Computed values

Within rVV10, hexagonal InGaSSe (P-6m2) (remark: doubtful: it includes the strain energy of another functional's geometry) is found to have a heat of formation of -0.6 eV/atom.